Simulation summary

r²SCAN+D3(BJ) predicts that O-site S in anti-ThCr2Si2-type BiLa2O2 (1 in 10) has a substitutional energy of 4.1 eV.
PBEsol gives the (110) surface of SnZnCa [F-43m, #216] (9.3 Å film) a work function Φ of 3.7 eV.
WC predicts that Au12Cu3Zn [P4/mmm] (remark: doubtful) has an electronic DOS in a window of about ±0.4 eV centered on the Fermi energy of 0.325 states/eV per atom.
r2SCAN predicts that Zn-site Ag in InZnCa [P31m, #157] (1 in 9) has a lattice parameter a of 7.400 angstrom, a lattice parameter c of 4.572 angstrom, a ⟨dNN⟩ (dopant site, 6-fold coordination) of 2.937 angstrom and a per-atom volume change ΔV/V0 of 0.371 %.
PBEsol gives the (100) surface of AgFeKF6 [C2, #5] (8.8 Å film) a magnetic moment of 0.4 μB per atom.
r2SCAN gives a neutral vacant C site (next to 6 Hf) in ordered Hf0.75Zr0.25C [Pm-3m, #221] (64-atom cell) a mean outward relaxation of the nearest neighbours around the defect of 0.091 angstrom and a maximum host-atom displacement of 0.091 angstrom.
LDA predicts that the neutral B interstitial in Mo3Ti5 [Pmm2, #25] (32-atom cell, Mo-rich) (remark: doubtful: it includes the strain energy of another functional's geometry) has a defect formation energy of -0.5 eV.
HSE06 predicts that a neutral Xe interstitial in Sr2YS3 [P-3m1] (24-atom cell, from the pure elements) (remark: doubtful: it includes the strain energy of another functional's geometry) has a defect formation energy of 7.8 eV.